{"compound": "AgCuI₂", "space_group": "P4̄m2", "method": "GGA-PBE", "remark": "doubtful: the cell and its end members may not have kept one structure", "mixing energy relative to CuI and AgI in the F4̄3m structure [meV atom⁻¹]": 8.576}
{"compound": "Ag₃CuI₄", "space_group": "P4̄3m", "method": "HSE", "remark": "doubtful: it includes the strain energy of another functional's geometry", "mixing energy relative to CuI and AgI in the F4̄3m structure [meV atom⁻¹]": 4.114}